Computed values

1. VOF (space group P4₁2₁2, tetragonal), (001) surface plane, 6.1 Å film: r2SCAN+D3(BJ)-ATM specific surface energy 1.56 J/m^2
2. MoAs₂ (space group Cmc2₁, orthorhombic), (110) surface plane, 9.3 Å film: r²SCAN near-Fermi-level density of states (DOS, window half-width ≈ 0.2 eV) 0.600 states/eV per atom
3. SnTiHfS₆, neutral Ti-on-Hf antisite in a sheet, 36-atom cell: HSE (remark: doubtful) conduction band minimum below the vacuum level 5.64 eV
4. CrIr5 (space group Cmmm): PBEsol+DMFT largest long-lived d-shell local moment in the paramagnetic state 0.668 Bohr magnetons, instantaneous d-shell moment (maximum over sites) 2.120 Bohr magnetons, quasiparticle mass enhancement factor m*/m_b 1.255
5. KGeTe₃ (space group P1̄, triclinic): r²SCAN (remark: doubtful) hole effective mass m_h* harmonically averaged over directions 0.526 m₀
6. RhFeSrAs₂ (space group I4̄m2, tetragonal), (100) surface plane, 4.0 Å film: HSE (remark: doubtful) near-Fermi-level density of states (DOS, window half-width ≈ 0.2 eV) 0.206 states/eV per atom, spin polarization near E_F -4.79 %
7. WC-type ZrTe, Ca at the Zr position, 1 in 18: r2SCAN+rVV10 substitution energy -0.02 eV
8. Fe2Pd3Ni, (100) film, about 12 Å thick ({112} on the underlying tetragonal axes), with Ru for the outermost Fe: GGA-PBEsol total magnetic moment per atom 1.25 μ_B/atom